Calculations on Cu<sub>2</sub>InS<sub>2</sub>Se (space group Cc, no. 9) with GGA-PBEsol yield a density of states N(E) averaged over approximately E<sub>F</sub> ± 0.4 eV of 0.456 states/eV per atom.
With TM, we obtain for the Zr-Fe compound Zr<sub>3</sub>Fe (space group P4/mmm, no. 123) (remark: doubtful: it includes the strain energy of another functional's geometry) a heat of formation of -0.05 eV/atom.
Calculations on the (100) surface of MgYAl4 (space group Immm) (6.7 Å film) with r²SCAN yield a vacuum work function of 4.17 eV.
Calculations on a Cu<sub>Rh</sub><sup>×</sup> center in Rh-Cu compound Rh<sub>2</sub>Cu (space group P-3m1, no. 164) (cell size N<sub>atoms</sub> = 27) with r²SCAN+D3(BJ) yield a density of states N(E) averaged over approximately E<sub>F</sub> ± 0.4 eV of 1.127 states/eV per atom.
With GFN1-xTB (tight binding), we obtain for a B<sub>C</sub> center (site 3 of 7) in carborundum (space group Cm, no. 8) (with 14.3% boron) a density of states N(E) averaged over approximately E<sub>F</sub> ± 0.4 eV of 0.222 states/eV per atom.
Calculations on lanthanum palladium copper germanide (La<sub>2</sub>PdCuGe<sub>2</sub>) (space group P-6m2, no. 187) with GGA-PBEsol yield a compression modulus of 88 GPa.
Calculations on a neutral Au vacancy (4-fold site) in CaAu2GaAl (space group P4/nmm) (30-atom cell, from the pure elements) with rMS-RPBEl (remark: doubtful: it includes the strain energy of another functional's geometry) yield a formation enthalpy of 1.21 eV.
With BEEF-vdW, we obtain for the Heusler GaNi<sub>2</sub>Zr(110) surface (space group Fm-3m, no. 225) (8.5 Å thin film) a vacuum work function of 4.06 eV.
Calculations on Y2VAsO8 (space group I-4m2) with GGA-PBEsol yield a Hill shear modulus of 53.75 GPa, an aggregate Young's modulus Y (VRH) of 142.6 GPa, a highest Γ-point phonon frequency of the simulation cell of 895.2 cm⁻¹, a ΔE<sub>mix</sub> vs. I41/amd YVO<sub>4</sub> and I41/amd YAsO<sub>4</sub> of -0.288 meV/atom, an isotropic Poisson ratio (VRH) of 0.327 and a v<sub>L</sub> (polycrystal) of 6.775 km/s.
With optB88-vdW, we obtain for a V<sub>Ca</sub><sup>×</sup> center in calcium palladium platinum germanide (CaPdPtGe<sub>2</sub>) (space group I-4m2, no. 119) (cell size N<sub>atoms</sub> = 25) a density of states N(E) averaged over approximately E<sub>F</sub> ± 0.4 eV of 0.511 states/eV per atom.
With r²SCAN+rVV10, we obtain for cobalt platinum selenide (CoPt<sub>3</sub>Se<sub>8</sub>) (space group R-3m, no. 166) a calculated band gap E<sub>g</sub> of 0.00 eV.
With GGA-PBEsol, we obtain for a V<sub>Ga</sub><sup>×</sup> center (5-fold site) in Ca-Cu-Zn-Ga compound Ca<sub>2</sub>Cu<sub>4</sub>ZnGa<sub>3</sub> (space group P-4m2, no. 115) (pure-element reservoirs, 30-atom supercell) a formation enthalpy of 1.63 eV.